Compound	Case	Method	Remark	Result
amorphous InGaZnO4	Ga atom (bonded to 4 O; 2.89 Å from the defect) at an O vacancy holding one H (charge -1; as H on metal; the missing O was bonded to 1 Ga and 3 Zn; nearest metals Zn at 1.6 Å, Zn at 1.8 Å, Ga at 1.9 Å, Zn at 2.0 Å and In at 3.4 Å)	DFT-r2SCAN	such values missed their lab check; a learned potential made the glass; metals trap two of the electrons, and in HSE06 such forms are almost never as stable as charge +1	⁷¹Ga quadrupole coupling constant (C_Q) 16.7 MHz; quadrupolar asymmetry parameter η$_{Q}$ 0.67
gaseous GaMe(iBu)	name: isobutyl(methyl)gallium	G0W0@ωB97X-D3(BJ)//ωB97X-D3(BJ)	not checked against measurements	binding energy of the occupied level numbered 7 from the HOMO, degenerate sets counted once 13.0 eV; binding energy of the occupied level numbered 8 from the HOMO, degenerate sets counted once 13.7 eV; binding energy of the occupied level numbered 9 from the HOMO, degenerate sets counted once 14.9 eV; binding energy of the occupied level numbered 10 from the HOMO, degenerate sets counted once 15.8 eV; binding energy of the occupied level numbered 11 from the HOMO, degenerate sets counted once 18.5 eV; binding energy of the occupied level numbered 12 from the HOMO, degenerate sets counted once 21.5 eV
wurtzite beryllium oxide	pair made of a F substitutional on O and a Li substitutional on Be, global-minimum configuration found for each charge state	DFT-r2SCAN	not checked against measurements	P$_{min}$ (q = 0), lowest principal value of the elastic dipole tensor P$_{ij}$ (P > 0 for expansion) 6.3 eV; intermediate eigenvalue of the elastic dipole tensor in charge state 0 (positive for lattice expansion) 7.2 eV; highest principal component of the elastic dipole tensor, P$_{max}$ (charge state 0, positive for expansion of the host) 7.7 eV
gaseous SnEtCl2	name: dichloro(ethyl)tin	G0W0@ωB97X-D3(BJ)//ωB97X-D3(BJ)	not checked against measurements	binding energy of the occupied level numbered 13 from the HOMO, degenerate sets counted once 16.1 eV; binding energy of the occupied level numbered 14 from the HOMO, degenerate sets counted once 16.4 eV; binding energy of the occupied level numbered 15 from the HOMO, degenerate sets counted once 20.9 eV; binding energy of the occupied level numbered 16 from the HOMO, degenerate sets counted once 24.2 eV; binding energy of the occupied level numbered 17 from the HOMO, degenerate sets counted once 24.6 eV; binding energy of the occupied level numbered 18 from the HOMO, degenerate sets counted once 24.8 eV
organosilicate glass (SiCOH) with CH3/Si = 1 (Si$_{22}$C$_{22}$O$_{33}$H$_{66}$ model)	reaction Si-CH3 + HBr → Si-Br + CH4 of one molecule with one Si-CH3 bond, for one 1.85 Å Si–C bond selected for low transition-state energy, attacked Si coordinated by 2 O and 2 C, leaving C by 3 H and 1 Si, at 111°, 111° and 113° to the breaking bond	transition-state theory on r²SCAN+rVV10	not checked against measurements; the glass is a bond-switching model; no tunnelling or back reaction	log10 of the pre-exponential factor in s⁻¹ at 900 °C, including the zero-point contribution 11.9
Zn$_{2}$SiO$_{4}$ in the amorphous state	reaction Zn-O + H2 → Zn-H + H-O of one molecule with one Zn-O bond, for one 3.36 Å bond chosen for a low-energy transition state, attacked Zn bonded to 3 O, leaving O bonded to 1 Si and 2 Zn at 65°, 113° and 139° to that bond	transition-state theory on r²SCAN+rVV10	not checked against measurements; a learned potential made the glass; other bonds change too; may be several orders of magnitude too high; the search is unsure in glasses with a metal; reducing the cations instead may be far more favourable; the attacked bond doesn't fully break; a higher saddle may lie on the way; no tunnelling or back reaction	log10 of the rate constant in s⁻¹ from the pre-reaction complex at 25 °C 7.7
amorphous SiO$_{2}$ surface with 4.1 OH groups per nm²	band of the bend of CH bonded to two C and Hf (mixed with the C-C stretch of CH bonded to two C and Hf; antisymmetric deformation of CH3 bonded to N; the highest in wavenumber of 6 such; 3 modes per cell) at the reacting site before the step O-H* + (O)2Hf(C5H5)(NMe2)* → (O)3Hf(C5H5)* + HNMe2 (earlier: HfCp(NMe2)3 binds at O-H and loses NMe2 as HNMe2, then the grafted group loses NMe2 as HNMe2 to another O-H), cell area 1.5 nm²	rev-vdW-DF2	not checked against measurements; one small patch, and a learned potential made the glass	infrared intensity I$_{⊥}$ (per cell, field perpendicular to the surface plane) 2.3 km/mol
zinc-blende GeSi	S substitutional on Ge, at the chemical-potential limit giving the lowest formation energy, Δμ(S) = -1.14 eV, Δμ(Ge) = 0 eV (elemental references)	r²SCAN with HSE06 band edges	not checked against measurements	formation energy in the -1 charge state with the Fermi level at the valence band maximum 4.20 eV; formation energy in the -2 charge state with the Fermi level at the valence band maximum 5.63 eV